Computed values

| Compound | Symmetry | Theory | Density of states N(E) averaged over approximately E_F ± 0.2 eV [states/eV per atom] |
|---|---|---|---|
| monoclinic Sn4Ni3 | C2/m, No. 12 | PBEsol | 0.447 |